First-principles data

- InGaZnO4 (amorphous), O atom (bonded to 1 In, 1 Ga and 2 Zn; to 1 In and 2 Zn without the defect; 3.94 Å from the defect) at interstitial H (charge -1; as a hydroxyl; nearest metals Ga at 2.5 Å, Ga at 2.5 Å, Ga at 2.8 Å, Ga at 2.9 Å and In at 3.0 Å): r2SCAN (remark: not checked against measurements; a learned potential made the glass; metals trap two of the electrons, and in HSE06 such forms are almost never as stable as charge +1; includes a lasting rearrangement of the glass; without the cell's charged background, about 0.2 eV higher per unit of positive charge; with the core hole its sign may differ) ΔEB(O 1s, initial state) with respect to the pristine-film O average 0.07 eV, initial-state oxygen 1s core-electron binding energy minus that of the same atom without the defect 0.58 eV
- silanol-terminated SiO2 (α-cristobalite, (101) face) with 4.9 single ≡Si–OH sites per nm², C atom (in C4H11NSi; bonded to 3 H and N; one of 2 alike) of the adsorbed product of the step O-SiMe2(NMe2)* + H → O-SiMe(NMe2)(CH2)* + H2 (earlier: SiMe2(NMe2)2 binds at O-H and loses NMe2 as HNMe2), at a coverage of 0.61/nm²: HSE06 ΔSCF on r2SCAN+rVV10 geometries (remark: its lab check passed, but had no case like this; the product may have lower forms) BE(C 1s) relative to E_vac of the surface prior to adsorption (single-line experimental calibration) 291.23 eV